Formula & Symmetry & System & Theory & net magnetization [μB per atom] \\
\hline
intermetallic NiPd & P-6m2 & keeping the NiCu lattice & DFT (r2SCAN) & 0.5 \\